Computed values

When Ac4SbBr5 (C2/m) is calculated with r²SCAN+rVV10, the average QTAIM atomic volume of Ac is 30.4 Å³, the average QTAIM atomic volume of Sb is 44.4 Å³ and the average QTAIM atomic volume of Br is 40.5 Å³.
When WFr3H7 (Fmm2, orthorhombic) is calculated with r²SCAN, the average QTAIM atomic volume of Fr is 41.6 Å³, the average QTAIM atomic volume of W is 16.8 Å³ and the average QTAIM atomic volume of H is 11.3 Å³.
We ran r²SCAN+rVV10 on CsTlIn2Br8 (I-4) and found that its average QTAIM atomic volume of Cs is 37.0 Å³, its average QTAIM atomic volume of Tl is 32.5 Å³, its average QTAIM atomic volume of In is 18.1 Å³ and its average QTAIM atomic volume of Br is 40.9 Å³.
We ran r²SCAN on Ti2Pt9Cu (P4/mmm) and found that its average QTAIM atomic volume of Ti is 8.7 Å³, its average QTAIM atomic volume of Pt is 16.7 Å³ and its average QTAIM atomic volume of Cu is 10.3 Å³.
We ran r²SCAN+rVV10 on HgCaRbCl5 (C2/c, monoclinic) and found that its average QTAIM atomic volume of Rb is 28.7 Å³, its average QTAIM atomic volume of Ca is 13.1 Å³, its average QTAIM atomic volume of Hg is 25.2 Å³ and its average QTAIM atomic volume of Cl is 35.0 Å³.
We ran r²SCAN on Al3CoSc3Ge2 (P-62m, hexagonal) and found that its average QTAIM atomic volume of Sc is 11.4 Å³, its average QTAIM atomic volume of Co is 27.7 Å³, its average QTAIM atomic volume of Al is 10.3 Å³ and its average QTAIM atomic volume of Ge is 29.1 Å³.
We ran r²SCAN on GaAgMg (P-6m2, hexagonal) and found that its average QTAIM atomic volume of Mg is 6.4 Å³, its average QTAIM atomic volume of Ag is 24.9 Å³ and its average QTAIM atomic volume of Ga is 22.8 Å³.
We ran r²SCAN on orthorhombic TiGd2O5 and found that its average QTAIM atomic volume of Gd is 14.5 Å³, its average QTAIM atomic volume of Ti is 7.7 Å³ and its average QTAIM atomic volume of O is 14.9 Å³.